Simulation summary

Within r2SCAN, Mo₅N₈W₃ (P6̄m2, no. 187) (-1.5% biaxial strain in the (0001) plane) is found to have a strain perpendicular to the (0001) plane of 0.862 %. Within PBE, Mo2CoNiP2 (P-62m) (-1% biaxial strain in the (0001) plane) is found to have a strain perpendicular to the (0001) plane of 0.912 %. Within PBE, La₂NP (R3̄m, no. 166) (-1.5% biaxial strain in the (0001) plane) is found to have a strain perpendicular to the (0001) plane of 1.162 %. Within PBEsol, GaN₃Sc₂ (P3̄m1, no. 164) (-1% biaxial strain in the (0001) plane) is found to have a strain perpendicular to the (0001) plane of 0.482 %.